{"formula": "otherwise Cl-passivated Ge(001)-2×1 surface", "case": "reaction Si3H8(g) → SiH(SiH3)2* + H* (dissociative adsorption) at the two atoms of one dimer (bare Ge and bare Ge), 2.56 nm² surface cell", "xc": "transition-state theory on r2SCAN+rVV10", "remark": "this method missed its lab check on barriers", "log10 of the number of barrier crossings per second per free site from the gas at 1 Torr, 300 °C": 2.9, "log10 of the number of barrier crossings per second per free site from the gas at 1 Torr, 400 °C": 2.6, "log10 of the number of barrier crossings per second per free site from the gas at 1 Torr, 500 °C": 2.4, "log10 k_ads→TS (k in s⁻¹) at 300 °C": 8.0, "log10 k_ads→TS (k in s⁻¹) at 400 °C": 8.7, "log10 k_ads→TS (k in s⁻¹) at 500 °C": 9.2}
{"formula": "hydroxylated α-cristobalite SiO₂(101) (single silanols, 4.9 OH/nm²)", "case": "reaction In-O-H* + InMe3 → In-O-InMe2* + CH4 (next cycle's ligand exchange; following O-H* + InMe3 → O-InMe2* + CH4 and then O-InMe2* + H2O → O-InMe(OH)* + CH4 and then O-InMe(OH)* + H2O → O-In(OH)2* + CH4; the grafted In is bonded to one O and one OH of the surface), 1.63 nm² supercell", "xc": "transition-state theory on r2SCAN+rVV10", "remark": "this method missed its lab check on barriers; the reference surface relaxed to a lower form; the starting fragment isn't quite the equation's", "log10 of the number of barrier crossings per second per free site from the gas at 1 Torr and 100 °C": 1.3, "log10 of the number of barrier crossings per second per free site from the gas at 1 Torr and 200 °C": 0.9, "log10 of the number of barrier crossings per second per free site from the gas at 1 Torr and 300 °C": 0.6, "log10 of the number of barrier crossings per second per free site from the gas at 1 Torr and 400 °C": 0.4, "log10 surface reaction rate constant (s⁻¹, from the adsorbed state, 100 °C)": 3.8, "log10 surface reaction rate constant (s⁻¹, from the adsorbed state, 200 °C)": 5.5}